First-principles data

Compound  Space group  System  Theory  Calculated band gap [eV]  experiment
Mo3WS8  -  ultrathin sheet, +3% uniaxial strain along a shortest lattice vector  HSE06@PBE  1.96  -
rock-salt AlN  -  -  GW (G0W0@PBE)  6.19  AlN (wurtzite, P63mc): band gap = 6.2 eV (300 K, direct)
rhombohedral Cs2O  R-3m, rhombohedral  +3% uniaxial strain along [1-100]  PBEsol  0.51  unstrained Cs2O (R-3m): band gap = 2.0 eV
CdHgSeTe  R3m  on the lattice of MgHgSeTe  PBEsol  0.00  -
monoclinic HfO2  P2_1/c, monoclinic  +0.75% biaxial strain in the (001) plane  PW91  3.91  unstrained HfO2 (monoclinic, P21/c): band gap = 6.0 eV (approximate)
tetragonal SnSiO4  I4_1md, tetragonal  -  GW (G0W0@PBE)  4.72  -
monoclinic Hg2SSe  Cm, monoclinic  +1.6% biaxial strain in the (010) plane  r²SCAN  0.00  -
rhombohedral SnPbLa2O6  R-3, rhombohedral  -1.2% uniaxial strain along [11-20]  PBE  2.60  -
trigonal Mg4GeSiO8  P3m1, trigonal  -  PBE0@PBE  6.58  -
trigonal Cd6S2Se3Te  P31m, trigonal  +2.4% uniaxial strain along [0001], other dimensions held  HSE06@PBE  1.53  -
trigonal Al2Ga6PAs7  P3m1, trigonal  -  r²SCAN  1.10  -
triclinic AgGeF6  P-1, triclinic  -  PBEsol  0.00  -